amorphous InGaZnO4, In atom (bonded to 5 O; 3.42 Å from the defect) at an O vacancy holding one H (charge -1; as H on metal; the missing O was bonded to 1 In, 1 Ga and 1 Zn; nearest metals In at 1.9 Å, Ga at 2.1 Å, Zn at 2.1 Å, Ga at 2.8 Å and Ga at 3.2 Å)
functional: HSE06 on r²SCAN geometries
remark: such values missed their lab check, which had only other elements; a learned potential made the glass; it may ionize in a larger cell; metals trap two of the electrons, and in HSE06 such forms are almost never as stable as charge +1; the sign means little, as η is near 1
C_Q(¹¹⁵In): 120 MHz

α-AlF3 (R-3c), Be on Al's site, in the growth that favours it most, with chemical potentials relative to the elements of -8.34 eV for Be and -12.23 eV for Al
functional: r²SCAN with HSE06 band edges + a polaron self-interaction correction
remark: not checked against measurements
energy of formation for net charge 0 with the electron chemical potential at the VBM: 1.57 eV